compound & symmetry & case & method & remark & result \\
\hline
La4PbGeI4 & C2/m & - & rev-vdW-DF2 & - & E_form -1.40 eV atom⁻¹ \\
Pt3Ag2 & I4/mmm & (1 1 0) surface plane, 7.8 Å thick layer & r²SCAN+D3(BJ)+SOC & - & work function Φ 4.97 eV \\
Nb2VAu & P4/mmm & Ta-for-Nb substitution (Ta_{Nb}), dopant: Ta, 6.25% & r2SCAN meta-GGA & - & a 3.238 Å; c-axis lattice parameter 6.376 Å; ⟨dNN⟩ (dopant site, 14-fold coordination) 2.970 Å; ΔV/V (per-atom volumes) -0.024 % \\
Pb3Cd3S4Se2 & Cm & In-for-Cd substitution (In_{Cd}) (next to 4 S), substitution level 1/9 & PET-OMat-S (machine-learned potential) & - & energy of substitution 0.40 eV \\
AuCuSn2 & P3m1 & - & r²SCAN-L & - & mean density of states in a window of roughly ±0.4 eV centred on EF 0.351 states/eV per atom \\
Hf4GeC2Bi & P-6m2 & (11-20) surface, 6.7 Å film & r2SCAN meta-GGA & - & specific surface energy 1.84 J/m2 \\
LaScPd2Ga2 & P-3m1 & (10-10) surface plane, 11.5 Å thick layer & r2SCAN meta-GGA & - & ⟨dNN⟩ 2.689 Å; slab thickness between the outermost nuclei 10.26 Å; shortest nearest-neighbor distance 2.462 Å \\
YCu4Al2 & I4/mmm & - & DFT-LDA & - & mean density of states in a window of roughly ±0.2 eV centred on EF 0.386 states/eV per atom \\
AgCd2AlTe4 & I-42m & Sb substituting for Te, 1 in 16 & DFT-LDA & doubtful: it includes the strain energy of another functional's geometry & energy of substitution 1.37 eV \\
TiCoAl4 & Amm2 & (010) surface, 3.9 Å film & HSE12 & - & calculated E_gap 0.00 eV \\
potassium tetrafluoropalladate(II) & P4/mmm & - & HSE06 hybrid DFT & - & calculated gap between the highest occupied and lowest unoccupied levels 3.521 eV \\
Zr6GeBi2 & P-62m & - & PET-OMat-S (machine-learned potential) & without LO-TO splitting & highest phonon wavenumber at q = 0 (without LO–TO splitting) 277 cm⁻¹ \\
YRh6Si4 & P-6m2 & neutral Rh vacancy defect (Vac_{Rh}) (4-fold site), periodic cell with 33 atoms & DFT (PBEsol) & - & mean density of states in a window of roughly ±0.4 eV centred on EF 0.375 states/eV per atom \\
Fr3FeF6 & Fm-3m & Mn substituting for Fe, 1 in 4 & r²SCAN+rVV10 & - & total spin magnetic moment of the cell 19 Bohr magnetons; maximum local spin moment 4.168 Bohr magnetons \\
LaRh4In6 & I-42m & (1 0 0) surface plane, 10.3 Å thick layer & BEEF-vdW & - & work function Φ 4.24 eV \\
MgPt7Ge2Bi2 & Fmmm & Sb-for-Ge substitution (Sb_{Ge}), substitution level 1/4 & DFT (PBEsol) & - & energy of substitution -0.04 eV \\
CrFeCo2 & P4/mmm & neutral Fe vacancy defect (Vac_{Fe}), periodic cell with 32 atoms & DFT (PBEsol) & doubtful & mean density of states in a window of roughly ±0.4 eV centred on EF 1.139 states/eV per atom; spin polarization ratio near the Fermi energy -33.04 %; total spin magnetic moment of the cell 7.695 Bohr magnetons; maximum local spin moment 2.029 Bohr magnetons \\
Rh2CoSn & I4/mmm & (1 0 0) surface plane, 4.0 Å thick layer & PBEsol+DMFT & - & max. long-lived d moment (PM state) 1.638 Bohr magnetons; largest instantaneous d-shell magnetic moment 1.926 Bohr magnetons \\
MgLaCuZn & F-43m & Ag-for-Mg substitution (Ag_{Mg}), substitution level 1/8 & r2SCAN meta-GGA & - & mean density of states in a window of roughly ±0.4 eV centred on EF 0.532 states/eV per atom \\
CdInSbS & R3m & - & HSE06 hybrid DFT & - & calculated smallest direct gap 0.274 eV \\
Ga4NP2Sb & P3m1 & (11-20) surface plane, 7.6 Å thick layer & DFT (PBEsol) & - & ionization energy 4.92 eV \\
V12Al3Sn & Fm-3 & - & SevenNet-l3i5 (machine-learned potential) & - & E_form -0.13 eV atom⁻¹ \\
Fe8Zn & I4/mmm & - & HSE06 hybrid DFT & - & calculated E_gap 0.00 eV \\
In4AlP2As3 & Cm & neutral Al-on-P antisite defect (Al_{P}) (next to 1 Al and 3 In), periodic cell with 30 atoms & r2SCAN meta-GGA & - & average outward movement of the atoms coordinating the defect site 0.076 Å; largest displacement magnitude among host-lattice atoms 0.148 Å \\
fluorite-type PtSn2 & - & Al-for-Pt substitution (Al_{Pt}), substitution level 1/8 & HSE06 hybrid DFT & doubtful & mean density of states in a window of roughly ±0.4 eV centred on EF 0.316 states/eV per atom \\
FeCoPt & I4mm & - & DFT (PBEsol) & - & lowest optical-branch frequency at the BZ center (negative for an imaginary mode) 82.59 cm⁻¹ \\
MnN4H8Cl2 & C2/m & neutral Mn-on-Cl antisite, 30-atom cell & HSE06 hybrid DFT & - & average outward movement of the atoms coordinating the defect site -0.057 Å; largest displacement magnitude among host-lattice atoms 0.189 Å \\
B1 zirconium carbide & - & Sc-for-Zr substitution (Sc_{Zr}), substitution level 1/16 & HSE06 hybrid DFT & - & mean density of states in a window of roughly ±0.4 eV centred on EF 0.134 states/eV per atom \\
Mg2VI6 & P-1 & Cl-for-I substitution (Cl_{I}) (next to 3 Mg), substitution level 1/24 & BEEF-vdW & - & total spin magnetic moment of the cell 12 Bohr magnetons; maximum local spin moment 2.681 Bohr magnetons \\
YMn2Al2C & P4/mmm & - & AM05 & - & mean density of states in a window of roughly ±0.4 eV centred on EF 0.556 states/eV per atom; spin polarization ratio near the Fermi energy -16.11 %; maximum local spin moment 1.144 Bohr magnetons \\
Pt4AuZn10 & C2/m & neutral interstitial Zn (Zn_{i}), 45-atom supercell, elemental reference states & r²SCAN+SOC & doubtful: it includes the strain energy of another functional's geometry & defect formation energy -0.64 eV \\
Sr2ZnAsBi & Cmc2_1 & - & r2SCAN meta-GGA & - & hole eff. mass (directional harmonic avg.) 0.149 m0 \\